DFT results

Q: What does r2SCAN meta-GGA give for Al substituting for Ru at the Σ5 (210)[001] symmetric tilt grain boundary in CsCl-type RuAl (0.84 solute atoms per nm²) (remark: not checked against measurements)?
A: The E_seg at the most stable site vs. the same site type in bulk RuAl (negative if bound) is -1.61 eV.